Calculated properties

monoclinic C13H10N4O5 [C2, no. 5] by DD-RSH-CAM => calculated E_g^dir 4.487 eV
CaTe [R-3m] by HSE12s => calculated E_g^dir 3.017 eV, directionally averaged hole effective mass (harmonic mean) 0.649 m_0
monoclinic ZrHfSi4C6 [Cm, no. 8], -1% biaxial strain in the (001) plane by GW (G0W0 from r²SCAN) => calculated E_g^dir 1.005 eV
Ge2Sb2Se5 [Cm], +0.5% uniaxial strain along [100] by HSE06 (remark: doubtful: the cells may differ in a second way, such as a distortion that only some of them made, so their differences needn't come from the stated change) => calculated E_g^dir 0.277 eV
trigonal ZnZrF6 (zinc hexafluorozirconate) [P-31c, no. 163], on the lattice of ZnTiF6 by DD-RSH-CAM => calculated E_g^dir 12.45 eV
cubic calcium metasilicate perovskite [Pm-3m, no. 221], -4.5% uniaxial strain along [001] by PBEsol+D3 => calculated E_g^dir 5.194 eV
InGaZnO4 [R3m] by r²SCANh => calculated E_g^dir 2.662 eV; vs experimental value: InGaZnO4 (R-3m): band gap 3.5 eV (single crystal)
B2 cesium bromide by evGW0@r²SCAN => calculated E_g^dir 7.309 eV; vs experimental value: band gap 7.3 eV (CsCl type, mostly low-temperature values)